Computed values

| crystal | space group | system | theory | remark | result |
|---|---|---|---|---|---|
| monoclinic La₄Mg₄N₄S₃O | Cm, No. 8 | - | vdW-DF2 | doubtful: it includes the strain energy of another functional's geometry | energy of mixing from MgLaNO and MgLaNS in the Pmc21 structure 69.04 meV/atom |
| (110)-oriented orthorhombic NiTeO₄ surface | Imma, No. 74 | 4.3 Å film | HISS | not the ground state; doubtful: it includes the strain energy of another functional's geometry | surface energy 0.8 J/m² |
| Ba2PbF6 | Immm | - | PET-MAD-S 1.6 (machine-learned potential) | - | formation energy -3.7 eV per atom |
| (001)-oriented orthorhombic scandium(III) sulfide surface | Fddd, No. 70 | 5.5 Å film | r²SCAN | - | electron affinity 3.7 eV |
| tetragonal CoWGe₂Si₂ | P4/mmm, No. 123 | - | GGA-PBEsol | - | bulk modulus 185 GPa |
| CaLa2Zn | Immm | (001) surface, 18.4 Å film | r²SCAN+SOC | - | density of states within about 0.2 eV of the Fermi level 1.244 states/eV per atom |
| thortveitite-type cobalt pyrophosphate | - | substitutional Bi on the Co site (Bi_Co), 1 in 6 | HSE06 | - | calculated widest gap near the Fermi level 3.252 eV; calculated gap between filled and empty levels 0.036 eV; net spin moment of the cell 14 μB; largest spin moment on one atom 2.714 μB |
| hexagonal Rh₃Ir₃Mo₂ | P6̄m2, No. 187 | substitutional Cu on the Ir site (Cu_Ir), 1 in 9 | LDA | - | density of states within about 0.4 eV of the Fermi level 0.766 states/eV per atom |